First-principles data

When the reaction Ru(hfac)2(CO)2* → Ru(CF3C(O)CC(CF3)O)(hfac)(CO)2* + H* on Ru(0001) precovered with 5.0 O per nm² (1.59 nm² cell, hfac: hexafluoroacetylacetonate) is calculated with harmonic transition-state theory on rev-vdW-DF2 (remark: this method missed its lab check on clean surfaces' barriers; the barrier may be too high, as the path starts above the reactants' lowest state; may be too fast, as any rise to the separated fragments isn't counted), the log10 of the forward rate constant in s⁻¹ (200 °C) is -0.6, the log10 of the forward rate constant in s⁻¹ (300 °C) is 1.6 and the log10 of the forward rate constant in s⁻¹ (400 °C) is 3.2.
We ran DD-PBE0 on HSE06 geometries on Al on Si's site next to Cl on C's site in 4H-SiC in P63mc (4H polytype, charge +1, spin 1/2, on the hexagonal site of C and the hexagonal site of Si, about Cs symmetry, nucleus: Al with 3 C at 1.91 Å and 1 Cl at 2.30 Å, part of the defect, 3.88 Å from the atom with the most spin) and found that its quadrupole coupling eQVzz/h of ²⁷Al is 29.0 MHz and its net spin on the atom (in its Voronoi cell) is 0.000 electrons.
We ran DFT-PBEsol on the band of the Si-O stretch of O bonded to two Al and Si (one mode per cell) at the reacting site before the step O-H* + O-SiMe2(NMe2)* → (O)2SiMe2* + HNMe2 (earlier: SiMe2(NMe2)2 binds at O-H and loses NMe2 as HNMe2) on α-Al₂O₃(0001) (hydroxylated, bridging OH: 15.3 nm⁻²) (1.4 nm² cell) (remark: not checked against measurements; rough, from few k-points) and found that its infrared intensity (per cell, summed over both in-plane directions) is 27 km/mol.
We ran PBE0-D3(BJ)//ωB97X-D3(BJ) on the gas-phase reaction of the precursor Ru(cod)(CO)₂ with the co-reactant SiH₂Cl₂, giving RuH(SiHCl₂)(cod)(CO)₂ by oxidative addition (cod: 1,5-cyclooctadiene) (remark: the same calculation in ωB97M-V missed its lab check on transition metals' reaction enthalpies) and found that its reaction enthalpy at 298 K is -155.4 kJ/mol.
When Os on Hf's site in monoclinic HfO2 in P21/c (charge -1, spin 1/2, about C1 symmetry, nucleus: Os with 6 O at 2.01 to 2.21 Å, part of the defect and with the most spin) is calculated with PBEsol on HSE06 geometries, the net spin on the atom (in its Voronoi cell) is 0.768 electrons.
When CCCHCC adsorbed on Al/Cu-terminated θ-CuAl2(101) is calculated with rev-vdW-DF2, the shortest bond from adsorbate C to surface Cu is 1.95 Å, the shortest bond from adsorbate C to surface Al is 1.98 Å, the longest C-C bond length within the adsorbate is 1.44 Å and the C-H bond length within the adsorbate is 1.09 Å.
When one impact of a neutral 25 eV He atom on bare W(100) surface (incident along the normal, on a line that passes 1.81 Å from W at the top and 1.89 Å from W at the top, slab at 0 K) is calculated with r2SCAN molecular dynamics (remark: the total energy wasn't well conserved; one trajectory, not a mean), the kinetic energy of the atoms that stay (at the run's end, after 539 fs) is 3.78 eV, the gain in potential energy (at the run's end, after 539 fs) is 6.36 eV and the energy carried off by the damping that stands for the surrounding solid (at the run's end, after 539 fs) is 8.14 eV.
We ran optB88-vdW on rev-vdW-DF2 geometries on an ordered monolayer of the amine C6H7N (R-NH2 → RNH2*, R = phenyl) on clean rutile TiO₂ (110) surface (remark: not checked against measurements; sensitive to the slab's thickness; a small difference, which magnifies errors) and found that its reaction energy per added molecule (on going from 2.61 to 3.49 per nm², negative if favourable) is -1.1 eV.
We ran r2SCAN+rVV10 on AsH₃ on OH/H-terminated Ge(100)-(2×1), one of each per dimer, with the OH groups all on one side of the dimer row (coverage 0.78 per nm², intact) (remark: not checked against measurements) and found that its adsorption energy (negative if bound) is -0.31 eV.
We ran hybrid DFT (HSE06) on a substitutional selenium impurity at the oxygen site in corundum-type Ga₂O₃ and found that its distance from the Se atom to its nearest neighbour, O (charge +6) is 1.69 Å, its displacement of the Se atom from the lattice site (charge +6) is 1.23 Å, its distance from the Se atom to its nearest neighbour, O (charge +5) is 1.69 Å, its displacement of the Se atom from the lattice site (charge +5) is 1.36 Å, its distance from the Se atom to its nearest neighbour, O (charge +4) is 1.75 Å and its displacement of the Se atom from the lattice site (charge +4) is 1.32 Å.
When a free-standing (101) film of 6 cation layers cut from tetragonal (P42/nmc) HfO2 (indexed on a 3.6 × 3.6 × 5.2 Å cell, with 2 H2O taken up on each face, doped with 1 Si for Hf per 45 Å² cell, dopants in the outermost cation layer at the face with the lower vacuum level before doping) is calculated with one-shot HSE06 on r2SCAN+rVV10 orbitals and geometries (remark: not checked against measurements; includes the doped film's leaving its phase), the solution energy (taking up α-cristobalite and giving off monoclinic HfO2) is 0.194 eV per Si.
When a surface Zn atom (bonded to 3 O, and to Cl of the adsorbate; level with the adsorbate-free surface's top heavy atom; Zn-O 1.94 to 2.08 Å, Zn-adsorbate Cl 2.29 Å) beside reacted HCl (split into Cl (on Zn) and H (on O)) on clean wurtzite ZnO(101̄0) (coverage 0.75 per nm²) is calculated with PBEsol ΔSCF on r2SCAN+rVV10 geometries (remark: its lab check passed, but had no case like this; its calibration, in a metal, may not carry over; other products may be lower), the core-level Zn 2p3/2 binding energy (from the vacuum level of the adsorbate-free surface, calibrated to one measured line) is 1026.87 eV.